{"formula": "monoclinic HfO2", "case": "nearest-neighbor O_{i}–Sn_{Hf} pair, charge -1, spin 1/2, about C1 symmetry, nucleus: Hf with 8 O at 2.06 to 2.32 Å, 2.1 Å from the atom with the most spin", "xc": "DD-PBE0 on HSE06 geometries", "remark": "this charge is never the stable one; the isotropic part lacks core polarization", "isotropic ¹⁷⁷Hf hyperfine coupling a [MHz]": -25.8, "axial ¹⁷⁷Hf hyperfine coupling b (A∥ = a + 2b) [MHz]": -0.58}